Calculated properties

Compound & Symmetry & Method & Remark & Formation energy per atom [eV per atom] \\
\hline
TaCoTi & P3m1 & AM05 & doubtful: it includes the strain energy of another functional's geometry & 0.0 \\
WSnS4 & Cmmm & r2SCAN & doubtful: it includes the strain energy of another functional's geometry & -0.3 \\
NbPt$_{2}$Si$_{3}$ & Pmc2$_{1}$ & LDA & - & -0.7 \\
Sn$_{2}$ZrTiO$_{6}$ & P4mm & PBE & - & -2.4 \\